Computed values

1. HfO2 in #29, H_i-Sr_Hf, charge -3, C1 symmetry: RPBE at r2SCAN's lattice ⟨d(H–Hf)⟩ over 2 Hf neighbors of the defect H 2.021 Å